Calculated properties

We ran rev-vdW-DF2 on HCO adsorbed on Ru(0001) precovered with 1.3 cod per nm² (1.59 nm² cell, cod: 1,5-cyclooctadiene) and found that its d(C_ads–Ru_surf), shortest is 2.10 Å, its d(O_ads–Ru_surf), shortest is 2.06 Å, its C–H bond length in the adsorbate is 1.11 Å and its C–O bond length in the adsorbate is 1.33 Å.